DFT results

(101) face of α-cristobalite (SiO2) bearing 4.9 single silanols (≡Si–OH) per square nanometre, reaction O-GaEt2* + N2O → O-GaEt(OEt)* + N2 (oxidant's insertion; following O-H* + GaEt3 → O-GaEt2* + C2H6; the grafted Ga is bonded to one O and one OH of the surface), cell area 1.63 nm² | r²SCAN+rVV10 | length of the new Ga-O bond in the product: 1.82 Å | length of the new C-O bond in the product: 1.43 Å